Computed values

tetragonal Cu$_{2}$BeSiTe$_{4}$ (I$\bar{4}$2m), gap: HSE06, wavelength: 589, thickness: 500
functional: r2SCAN with spin-orbit coupling, by independent particles and with the shift to HSE06's gap, where absorption reaches 1 per μm
remark: by direct transitions alone, 0.35 eV above the indirect gap
photon energy at which absorption reaches 1 per μm with spin-orbit coupling: 1.01 eV

Tl2MgSnTe4 (I-42m), gap: HSE06, wavelength: 589, thickness: 500
functional: r2SCAN with spin-orbit coupling, by independent particles and with the shift to HSE06's gap, where absorption reaches 1 per μm
remark: 0.60 eV above the gap
photon energy at which absorption reaches 1 per μm with spin-orbit coupling: 1.42 eV

trigonal Cd$_{3}$Te$_{2}$S (P3m1), gap: HSE06, wavelength: 589, thickness: 500
functional: r2SCAN with spin-orbit coupling, by independent particles and with the shift to HSE06's gap, where absorption reaches 1 per μm
photon energy at which absorption reaches 1 per μm with spin-orbit coupling: 0.93 eV

orthorhombic LiBiSiO$_{4}$ (Pnma), gap: HSE06, wavelength: 589, thickness: 500
functional: r2SCAN with spin-orbit coupling, by independent particles and with the shift to HSE06's gap, where absorption reaches 1 per μm
remark: by direct transitions alone, 0.20 eV above the indirect gap
photon energy at which absorption reaches 1 per μm with spin-orbit coupling: 4.25 eV